Calculated properties

transition-state theory on optB88-vdW//r2SCAN+rVV10 predicts that the reaction [C6H6N]* + MoO2Cl2 → Cl* + [C6H6N]MoO2Cl at a full inhibitor layer of aniline (bound by aniline + OH* → C6H6N* + H2O; 4.2 per nm²), less one molecule per cell, on a-HfO2 with a surface OH coverage of 6.7 per nm² (1.19 nm² cell, gas at 10 Pa) (remark: not checked against measurements; from a constrained structure, not a true saddle; in the adsorbed product the ligand only bridges to the surface; one patch of a glass that a learned potential made; the constraint may raise the top; with estimated vibrations) has a log10 of the net rate per site in s⁻¹ at 250 °C, ignoring competing reactions of -0.2, a log10 of the net rate per site in s⁻¹ at 400 °C, ignoring competing reactions of -0.4 and a log10 of the net rate per site in s⁻¹ at 550 °C, ignoring competing reactions of -0.5.
transition-state theory on optB88-vdW//r2SCAN+rVV10 predicts that the reaction Si-H* + SiHCl3 → Si-SiHCl2* + HCl on Si(100)-(2×1), with one H on each dimer atom (1.18 nm² cell, gas at 10 Pa) (remark: r2SCAN+rVV10 missed its lab check on sticking probabilities; with estimated vibrations) has a log10 of the net rate per site in s⁻¹ at 150 °C, ignoring competing reactions of -16.8, a log10 of the net rate per site in s⁻¹ at 250 °C, ignoring competing reactions of -13.5, a log10 of the net rate per site in s⁻¹ at 350 °C, ignoring competing reactions of -11.2 and a log10 of the net rate per site in s⁻¹ at 450 °C, ignoring competing reactions of -9.6.